{"compound": "LaFeCN", "space_group": "No. 129", "method": "rMS-RPBEl", "electronic density of states near the Fermi level (within about 0.4 eV) [states/eV per atom]": 0.400}